Simulation summary

Crystal & Space group & Case & Method & Carbon-13 contact hyperfine coupling [MHz] & Anisotropic ¹³C HFC A_aniso (A∥ = A_iso + 2A_aniso) [MHz] & N↑ − N↓ in the atom's Voronoi cell [electrons] \\
\hline
C & #227 & substitutional Ge dopant neighboring a C interstitial (Ge_C–C_i), charge -1, spin 1/2, about Cs symmetry, nucleus: C with 4 C at 1.38 to 1.55 Å, 1.38 Å from the atom with the most spin & DD-PBE0 on HSE06 geometries & -22.3 & -1.73 & 0.005 \\
4H-SiC & P63mc & vanadium (V, which isn't a vacancy) on Si's site next to a vacancy of C, 4H polytype, charge 0, spin 1/2, on the hexagonal site of C and the hexagonal site of Si, about Cs symmetry, nucleus: C with 4 Si at 1.87 to 1.89 Å, 3.46 Å from the atom with the most spin, mean of 2 alike & PBEsol on HSE06 geometries & -4.13 & -0.57 & -0.005 \\